DFT results

According to r2SCAN meta-GGA, hexagonal Zr<sub>4</sub>ZnC<sub>2</sub>Bi (P-6m2) (-2% equibiaxial strain in (10-10)) has a c-axis length of 14.10 Å, a calculated density of 7.877 g cm⁻³, an average nearest-neighbor distance of 2.471 Å, a shortest bond length from Bi to its first coordination sphere of 3.092 Å, a distance from bismuth to the furthest atom in its first coordination sphere of 3.415 Å and an ε<sub>⊥</sub> (normal to the (10-10) plane) of 1.536 %.